{"compound": "Al8BiP7", "space_group": "No. 216", "system": "temperature: 300", "method": "Boltzmann equation in PET-MAD, on a structure that the potential relaxed and DFT didn't", "4ph share of the total scattering rate of heat-carrying phonons at room temperature (phonon BTE with an ML potential) [%]": 9.9, "phonon MFP at 50% of cumulative κL at room temperature from the Boltzmann transport equation with an MLIP [nm]": 86.4, "BTE-calculated a-axis lattice thermal conductivity κL at room temperature using a machine learning potential (MLP) [W/(m·K)]": 30.14, "MLIP-based phonon thermal conductivity in the b direction at room temperature from Boltzmann transport theory [W/(m·K)]": 30.14, "c-axis lattice thermal conductivity at room temperature from the Boltzmann transport equation with a machine-learned potential [W/(m·K)]": 30.14}